formula	space group	functional	remark	ΔEf [eV/atom]
Pb2Hg2Zn3Te7	R3m	PET-OMat-S (machine-learned potential)	-	-0.28
Cd3Zn3SeOTe4	Cm, No. 8	PBEsol	-	-0.41
Mg3CdZn2S6	P3m1	PBEsol	-	-1.08
TaBTe	R-3m	vdW-DF2	doubtful: it includes the strain energy of another functional's geometry	-0.15